With r²SCAN, we obtain for the Mg-Ag-Au compound Mg2Ag8Au (space group C2/m) a density of states at the Fermi energy of 0.26 per eV per atom.
With r²SCAN, we obtain for the hafnium zirconium carbide HfZr2C2 (space group Immm) a density of states at the Fermi energy of 0.44 per eV per atom.
With r²SCAN, we obtain for the Y-Sc-Ag compound Y2ScAg (space group P4mm) a density of states at the Fermi energy of 0.95 per eV per atom.
Calculations on NiRh4Pt7 (space group P-3m1) with r²SCAN yield a density of states at the Fermi energy of 1.41 per eV per atom.